AgMgZnAlTe4 (No. 82) by HSE06 => calculated minimum direct energy gap 2.44 eV, calculated band-gap energy (incl. SOC) 2.21 eV
Ba6Bi3O (No. 36) by r2SCAN+rVV10 => enthalpy of formation -1.40 eV atom⁻¹
TlIn2Ga2O6(AsO4) (No. 2) by r2SCAN+rVV10 => shear modulus μ 41 GPa, Young modulus 108 GPa
Sn9Ta7N24 (No. 148) by a learned potential, on a structure that the potential relaxed and DFT didn't => equilibrium volume V0 from ML force field relaxation only (no DFT relaxation) 12.26 Å³ per atom, formation energy from a machine-learning potential on its own relaxed structure without DFT relaxation -0.282 eV atom⁻¹, ML-potential decomposition energy (negative if stable, structure relaxed by the potential and not by DFT) 230 meV/atom
MgVSiO4 (No. 91), neutral vacant Si site by r2SCAN+U => change in net magnetic moment per vacancy 2 Bohr magnetons
KHf2Se4 (No. 11) by r2SCAN+rVV10 => elongation of the equilibrium morphology 1.02, Wulff shape flatness 1.44, surface area fraction of the dominant form on the equilibrium crystal shape 34 %, Wulff-shape surface energy Σγ_hkl A_hkl/ΣA_hkl 0.46 J/m^2, nanoparticle formation energy (size 5 nm) -1.469 eV atom⁻¹, Wulff shape sphericity Ψ 0.87
Ru4Zn2Si3 (No. 139) by r2SCAN => bulk modulus K 213 GPa
Zr6GeSi (No. 38) by r2SCAN => enthalpy of formation -0.55 eV atom⁻¹